DFT results

CaMgSn2O6 (Imm2) was studied in rigid-ion Morse (force field) (remark: doubtful: the cell and its end members may not have kept one structure), where its energy of mixing from CaSnO3 and MgSnO3 in the Imma structure equals 21.02 meV/atom.